First-principles data

According to LDA, trigonal Zr3PtSe8 (space group P-3m1, #164) (at a pressure of 3 GPa) has an electronic DOS in a window of about ±0.4 eV centered on the Fermi energy of 0.205 states/eV per atom.
According to LDA, orthorhombic W2NbVTe8 (space group Imm2, #44) has an electronic DOS in a window of about ±0.4 eV centered on the Fermi energy of 0.447 states/eV per atom, a spin polarization near EF of -3.01 % and a maximum spin magnetic moment on a single atom of 1.061 μB.
According to r²SCAN, Cu5Sn (space group C2/m) has an electronic DOS in a window of about ±0.4 eV centered on the Fermi energy of 0.277 states/eV per atom.
At the GGA-PBEsol level, monoclinic Cr10MnCu (space group C2/m, #12) shows an electronic DOS in a window of about ±0.4 eV centered on the Fermi energy of 0.944 states/eV per atom, a spin polarization near EF of 4.11 %, a Hill-averaged shear modulus GH of 117.4 GPa, a Young's modulus (Voigt–Reuss–Hill average) of 298.8 GPa, a maximum spin magnetic moment on a single atom of 0.469 μB and an energy relative to the composition-weighted average of Cr5Cu and Cr5Mn in their Cmmm forms of 5.644 meV/atom.